Computed values

We ran r2SCAN on tetragonal InAu$_2$Pd$_9$ [P4/mmm, #123] and found that its bulk modulus is 172 GPa.
When hexagonal Fe$_3$Ti$_3$Ge$_2$Si [P-62m, #189] is calculated with r2SCAN, the bulk modulus is 149 GPa.